{"compound": "RuO(PhEt) adsorbed on Ru(10-11)", "system": "PhEt: ethylbenzene", "method": "rev-vdW-DF2", "net Bader charge on the adsorbate [e]": -1.15, "work function change on adsorption (one adsorbate per 1.59 nm²) [eV]": -0.82, "highest harmonic wavenumber of the adsorbate [cm-1]": 3044}
{"compound": "CH3(ads) on TiN(111) with NH termination, one NH on every next nitrogen lattice site", "system": "adsorbed as the whole molecule, 1.08 per square nanometre", "method": "r2SCAN+rVV10", "remark": "an idealized termination; at best metastable, as a reacted form is lower in r2SCAN+rVV10; a bond of the surface opens", "net Bader charge on the adsorbate [e]": 0.33, "work function change on adsorption [eV]": 0.02, "magnitude of the adsorbate's Hirshfeld spin moment [μB]": 0.00}